DFT results

r2SCAN+rVV10 run on LaB4N5 [Pmn21] finished: volume = 10.8 Å³ per atom
HSE06 run on LiAg2TaS4 [I-42m] finished: calculated band gap = 2.66 eV
r2SCAN run on NaTl2YCl6 [I4/m] finished: formation energy = -1.98 eV per atom
QSGW with the vertex run on O3-NaScO2 [R-3m] finished: band gap by QSGW with the vertex = 7.45 eV, least direct gap by QSGW with the vertex = 8.14 eV